In<sub>2</sub>Sc<sub>6</sub>N<sub>5</sub> (space group P6<sub>3</sub>/mmc) | r²SCAN | formation energy: -1.8 eV per atom
SnSr<sub>4</sub>Si<sub>3</sub>N<sub>8</sub> (space group P1) | r²SCAN | bulk modulus: 91 GPa
SrCaSiO4 (space group P21/c) | r²SCAN | density: 3.92 g/cm³ | energy above competing phases: 22 meV/atom | cohesive energy: 6.12 eV/atom [experiment: SrCaSiO4 (α'L, Pna21): density 3.946 g/cm³ (X-ray density)]
BiY<sub>3</sub>O<sub>7</sub> (space group Cmcm) | r²SCAN | bulk modulus: 157 GPa
TiYSb (space group P4/nmm) | r²SCAN+rVV10 | bulk modulus: 91 GPa
Re<sub>6</sub>Hf<sub>2</sub>Y (space group Cmcm) | r²SCAN | formation energy: -0.4 eV per atom
RuW<sub>2</sub>N (space group P6<sub>3</sub>/mmc), (10-10) face | r²SCAN | work function: 4.7 eV
UAl3 (space group Pm-3m) | r²SCAN | largest atomic moment: 2.31 μB | magnetisation: 0.00 T | size of the spin polarisation at Fermi level: 0.00 % | lead of parallel spins over the best other order: -150 meV per magnetic atom
Co<sub>2</sub>AcSi<sub>2</sub> (space group P4/nmm), (001) face | r²SCAN | surface energy: 1.3 J/m²
AlSiCN (space group Pmc2<sub>1</sub>), carriers: holes | HSE06 with spin-orbit coupling where it matters, at 300 K | density-of-states mass of the holes in HSE06: 1.22 mₑ
Bi<sub>2</sub>Zr (space group Pnma), slab: large | r²SCAN | adsorption energy of H by r2SCAN: -0.62 eV | adsorption energy of N by r2SCAN: -1.65 eV | adsorption energy of H less that of N by r2SCAN: 1.03 eV
Sr<sub>3</sub>Ge<sub>2</sub>O<sub>7</sub> (space group I4/mmm) | r²SCAN | shear modulus: 96 GPa | Young's modulus: 237 GPa
Cs<sub>2</sub>SiP<sub>2</sub> (space group Ibam) | HSE | net magnetic moment: 0.0 μB per atom
yttrium monoaluminate perovskite | HSE | computed band gap: 7.4 eV
NbCsOF<sub>4</sub> (space group C2), (100) face | band alignment in G0W0 (on r²SCAN's bands) | ionisation energy by G0W0: 10.63 eV | electron affinity by G0W0 at the most stable face: 2.65 eV
Hf4TaGe3 (space group I4/mcm) | r²SCAN | formation energy: -0.7 eV per atom
InPt<sub>4</sub>Sb<sub>3</sub> (space group P6<sub>3</sub>/mmc) | revTPSS | net magnetic moment: 0.0 μB per atom
plumbous bromide (PbBr<sub>2</sub>) (space group P-3m1) | r²SCAN+rVV10 | density: 5.78 g/cm³ | energy above competing phases: 42 meV/atom | cohesive energy: 3.04 eV/atom [experiment: PbBr2 (Pnma): density 6.67 g/cm³, cohesive energy 2.4 eV per atom]
ScAgBa<sub>2</sub>O<sub>4</sub> (space group P4/mmm) | the study of doping limits (r²SCAN, against HSE06's band edges) | n-type doping limit below the conduction-band bottom: 0.86 eV | p-type doping limit above the valence-band top: 0.64 eV
AlCo<sub>2</sub>Nd<sub>2</sub> (space group P4/mbm) | r²SCAN (remark: 4f moments left out) | largest atomic moment: 1.43 μB | magnetisation: 0.00 T | size of the spin polarisation at Fermi level: 0.00 % | lead of parallel spins over the best other order: -42 meV per magnetic atom
La7GaN4 (space group P4/mmm) | r²SCAN | density: 6.54 g/cm³ | energy above competing phases: 46 meV/atom | cohesive energy: 5.26 eV/atom | states at Fermi level: 0.51 per eV per atom
CdPtO2(OH)2 (space group P21/c), (100) surface | r²SCAN+rVV10 (remark: perhaps lowered by a distortion) | surface energy: 1.3 J/m²
radium carbonate (RaCO<sub>3</sub>) (space group Pnma), (101) face | r²SCAN+rVV10 | surface energy: 0.5 J/m²
Ga<sub>2</sub>ZnTeS<sub>3</sub> (space group P1), (100) face | r²SCAN | surface energy: 0.5 J/m²
GaMo<sub>2</sub>C MAX phase | r²SCAN | bulk modulus: 204 GPa
Rh<sub>6</sub>Ca<sub>2</sub>Li<sub>6</sub>As<sub>7</sub> (space group P-6) | r²SCAN+rVV10 | volume: 16 Å³ per atom
Cu<sub>4</sub>CaS<sub>3</sub> (space group R-3m), element: Cu, temperature: 600, vacancies: 0 | PET-MAD corrected by r²SCAN, by classical dynamics | log tracer diffusion coefficient of Cu (or its upper limit) at 600 K in the perfect crystal: -5.50 log₁₀ of cm²/s | log10 of Cu's ionic conductivity (or its upper limit) at 600 K in the perfect crystal, in dynamics under a potential corrected by DFT: -0.24 S/cm | activation energy of Cu's diffusion in the perfect crystal, in dynamics under a potential corrected by DFT: 0.22 eV
MgY<sub>2</sub>GeO<sub>6</sub> (space group R3) | HSE | computed band gap: 6.5 eV
nickelous nitrate (Ni(NO<sub>3</sub>)<sub>2</sub>) (space group P2<sub>1</sub>/c) | r²SCAN+U | shear modulus: 27 GPa | Young's modulus: 66 GPa
Pd<sub>11</sub>YLaCa<sub>11</sub>F<sub>72</sub> (space group P1) | a learned potential, on a structure that the potential relaxed and DFT didn't | volume by a learned potential, on a structure that it relaxed and DFT didn't: 13.89 Å³ per atom | formation energy by a learned potential, on a structure that it relaxed and DFT didn't: -2.540 eV per atom | energy above rivals by a learned potential, on a structure that it relaxed and DFT didn't: 30 meV per atom
OsSeS (space group P213) | r²SCAN | density: 10.21 g/cm³ | energy above competing phases: 20 meV/atom | cohesive energy: 4.87 eV/atom
ordered GeSe<sub>0.75</sub>S<sub>0.25</sub> (space group P-1) | a fit to the RPA's screening (on r²SCAN's bands) | inverse range of the screening: 1.23 Å⁻¹